the second transition state in the aqueous cleavage of the Ge-Sn bond of Ge(OH)3-SnH3 (a cluster model of GeSn) by F⁻ (3 further explicit waters, etchant at 1 mol/L, associative path; at this point: Ge-Sn breaks) was studied in B3LYP-D4/C-PCM, where its Ge-Sn distance (bond to the leaving group) equals 3.564 Å and its magnitude of the imaginary frequency equals 47 cm-1.

Within PBEsol on HSE06 geometries, interstitial O next to interstitial O in alpha-Al2O3 [R-3c] (charge +1, spin 1/2, about C1 symmetry, nucleus: O with 4 Al at 1.84 to 2.05 Å, 2.25 Å from the atom with the most spin) is found to have an isotropic ¹⁷O hyperfine coupling a of -20.1 MHz, an axial ¹⁷O hyperfine coupling b (A∥ = a + 2b) of -18.4 MHz, a quadrupole coupling eQVzz/h of ¹⁷O of 1.58 MHz and a net spin on the atom (in its Voronoi cell) of 0.111 electrons.

The reaction Mo(CO)6 → Mo(CO)5* + CO* at a full inhibitor layer of methanethiol (bound by MeSH → CH3S* + ½ H2; 7.8 per nm²), less one molecule per cell, on clean (110) surface of molybdenum (cell footprint 1.54 nm², gas pressure set to 10 Pa) was studied in transition-state theory on r²SCAN+rVV10 (remark: not checked against measurements; from a constrained structure, not a true saddle; other bonds change too; the inhibitors move aside, over an unknown barrier; with estimated vibrations), where its log10 of the net rate per site in s⁻¹, ignoring competing reactions (150 °C) equals -16.0, its log10 of the net rate per site in s⁻¹, ignoring competing reactions (250 °C) equals -13.6 and its log10 of the net rate per site in s⁻¹, ignoring competing reactions (350 °C) equals -12.0.

The reaction MoF6 → MoF5* + F* on a-TiO₂ (4.1 OH/nm²) (slab cell with a surface area of 1.46 nm²) was studied in r²SCAN+rVV10 (remark: one patch of a glass that a learned potential made), where its Bader charge of the reacting O atom at the transition state equals -1.09 e, its Bader charge of the reacting Ti atom at the transition state equals 2.36 e, its Bader charge of the reacting Mo atom at the transition state equals 3.17 e and its Bader charge of the reacting F atom at the transition state equals -0.69 e.

A free-standing 0.61 nm thick (111) film of CoSi2 [Fm-3m] (6 atomic layers, both faces Si-terminated and cut 0.77 Å above the next Co layer, with 8.2 Cl atoms/nm² adsorbed in an ordered layer on the top face, 300 K, current along [10-1]) was studied in PBEsol on rescaled r²SCAN geometries (remark: not checked against measurements), where its ballistic conductance per width equals 3.97 G₀/nm, its ballistic conductance per cross-sectional area equals 0.501 ×10¹⁵ S/m², its ratio to the bulk's ballistic conductance per area equals 0.623, its ratio to the bulk's conductivity (at the same constant relaxation time) equals 0.598 and its ratio to the clean film's ballistic conductance (along the same crystal direction) equals 0.476.

A Zn atom (bonded to 4 O; to 5 O without the defect; 3.77 Å from the defect) at an O vacancy (charge 0; the missing O was bonded to 1 In, 1 Ga and 1 Zn; nearest metals Zn at 1.5 Å, Ga at 1.7 Å, In at 2.7 Å, Zn at 3.2 Å and Zn at 3.4 Å) in In-Ga-Zn oxide (amorphous, 5:1:6 metal atomic ratio) was studied in HSE06 on r²SCAN geometries (remark: such values missed their lab check; a learned potential made the glass; it may ionize in a larger cell), where its quadrupole coupling C_Q of ⁶⁷Zn equals 16.1 MHz.

Within non-spin-polarized r²SCAN+rVV10//rev-vdW-DF2 in VASP, the reaction CH3* → CH2* + H* on HfSi(210) (remark: the same calculation in rev-vdW-DF2 missed its lab check; these minima needn't be the lowest) is found to have a forward barrier from the local minimum just before the transition state of 0.902 eV and a reverse barrier from the local minimum just after the transition state of 1.043 eV.

Within r²SCAN+rVV10, an isolated slab with 5 metal-atom layers built from bulk ferroelectric Pca21 HfO₂ in the (111) orientation (P_s along c, 1 × (F⁻ adsorbed on the + face, F replacing O on the − face) per cell of area 45 Å²) (remark: not checked against measurements; the k-mesh can miss a band edge) is found to have an electron affinity (from the bulk band edge, polarization's positive face) of 2.96 eV and an electron affinity (from the bulk band edge, polarization's negative face) of 2.30 eV.